Q: What does GGA-PBEsol give for orthorhombic MoWGe4 (Cmmm, orthorhombic)?
A: The volume per atom is 14.9 Å³/atom.

Task: estimate the LDA result for orthorhombic Ba2PtO4 (Cmmm, orthorhombic).
Answer: calculated Eg (direct) 0.478 eV